Simulation summary

Mg at the (10$\bar{1}$2)[1$\bar{2}$10] symmetric tilt grain boundary of hcp Ru, substituting for Ru 1.9 Å from the boundary plane, one solute atom per 0.69 nm² | r²SCAN (remark: this method missed its lab check) | energy change on moving the solute from a substitutional site in bulk Ru to the segregation site: -0.24 eV